When ZnCd2MgTe4 (space group Pmm2) is calculated with PBEsol+U, the energy of mixing from Cd3ZnTe4 and Mg3ZnTe4 in the Pmm2 structure is 0.214 meV/atom.